When BaRhF5 in P212121 is calculated with DFT (r2SCAN), the vibrational free energy (50 K) is 50 meV/atom, the vibrational free energy (100 K) is 47 meV/atom, the vibrational free energy (200 K) is 33 meV/atom, the vibrational free energy (298 K) is 10 meV/atom, the vibrational free energy (600 K) is -99 meV/atom and the vibrational free energy (1000 K) is -302 meV/atom.

When Rb3Sc2Cl9 in R-3c is calculated with r²SCAN+rVV10, the vibrational free energy (50 K) is 26 meV/atom, the vibrational free energy (100 K) is 20 meV/atom, the vibrational free energy (200 K) is -5 meV/atom, the vibrational free energy (298 K) is -41 meV/atom, the vibrational free energy (600 K) is -195 meV/atom and the vibrational free energy (1000 K) is -458 meV/atom.

When anhydrous sodium sulfate-V is calculated with DFT (r2SCAN), the vibrational free energy (50 K) is 81 meV/atom, the vibrational free energy (100 K) is 79 meV/atom, the vibrational free energy (200 K) is 68 meV/atom, the vibrational free energy (298 K) is 50 meV/atom, the vibrational free energy (600 K) is -38 meV/atom and the vibrational free energy (1000 K) is -207 meV/atom.

We ran DFT (r2SCAN) on tetragonal RhCuSr2O6 in I4/m, No. 87 and found that its vibrational free energy (50 K) is 53 meV/atom, its vibrational free energy (100 K) is 51 meV/atom, its vibrational free energy (200 K) is 40 meV/atom, its vibrational free energy (298 K) is 20 meV/atom, its vibrational free energy (600 K) is -81 meV/atom and its vibrational free energy (1000 K) is -271 meV/atom.

We ran r²SCAN+U on Y3Al3Cr2O12 in Ia-3d and found that its vibrational free energy (50 K) is 78 meV/atom, its vibrational free energy (100 K) is 77 meV/atom, its vibrational free energy (200 K) is 71 meV/atom, its vibrational free energy (298 K) is 59 meV/atom, its vibrational free energy (600 K) is -12 meV/atom and its vibrational free energy (1000 K) is -161 meV/atom.

We ran r²SCAN+U on NiGaF6 in R-3 and found that its vibrational free energy (50 K) is 57 meV/atom, its vibrational free energy (100 K) is 56 meV/atom, its vibrational free energy (200 K) is 46 meV/atom, its vibrational free energy (298 K) is 29 meV/atom, its vibrational free energy (600 K) is -64 meV/atom and its vibrational free energy (1000 K) is -243 meV/atom.

We ran DFT (r2SCAN) on monoclinic TiMg3BaN4 in Cm, No. 8 and found that its vibrational free energy (50 K) is 68 meV/atom, its vibrational free energy (100 K) is 66 meV/atom, its vibrational free energy (200 K) is 58 meV/atom, its vibrational free energy (298 K) is 43 meV/atom, its vibrational free energy (600 K) is -39 meV/atom and its vibrational free energy (1000 K) is -204 meV/atom.

We ran DFT (r2SCAN) on Li2B10H10 in P6422 and found that its vibrational free energy (50 K) is 180 meV/atom, its vibrational free energy (100 K) is 179 meV/atom, its vibrational free energy (200 K) is 176 meV/atom, its vibrational free energy (298 K) is 169 meV/atom, its vibrational free energy (600 K) is 130 meV/atom and its vibrational free energy (1000 K) is 37 meV/atom.

When rhombohedral MoLa6O12 in R-3, No. 148 is calculated with DFT (r2SCAN), the vibrational free energy (50 K) is 53 meV/atom, the vibrational free energy (100 K) is 50 meV/atom, the vibrational free energy (200 K) is 38 meV/atom, the vibrational free energy (298 K) is 18 meV/atom, the vibrational free energy (600 K) is -85 meV/atom and the vibrational free energy (1000 K) is -277 meV/atom.

When orthorhombic NpCuCsS3 in Cmcm, No. 63 is calculated with r²SCAN+rVV10, the vibrational free energy (50 K) is 30 meV/atom, the vibrational free energy (100 K) is 25 meV/atom, the vibrational free energy (200 K) is 4 meV/atom, the vibrational free energy (298 K) is -28 meV/atom, the vibrational free energy (600 K) is -168 meV/atom and the vibrational free energy (1000 K) is -414 meV/atom.

When Ba2Cu3O5 in Immm is calculated with DFT (r2SCAN), the vibrational free energy (50 K) is 45 meV/atom, the vibrational free energy (100 K) is 42 meV/atom, the vibrational free energy (200 K) is 28 meV/atom, the vibrational free energy (298 K) is 5 meV/atom, the vibrational free energy (600 K) is -107 meV/atom and the vibrational free energy (1000 K) is -313 meV/atom.

We ran DFT (r2SCAN) on cubic Pd3Li4KF12 in Im-3, No. 204 and found that its vibrational free energy (50 K) is 52 meV/atom, its vibrational free energy (100 K) is 50 meV/atom, its vibrational free energy (200 K) is 39 meV/atom, its vibrational free energy (298 K) is 19 meV/atom, its vibrational free energy (600 K) is -80 meV/atom and its vibrational free energy (1000 K) is -269 meV/atom.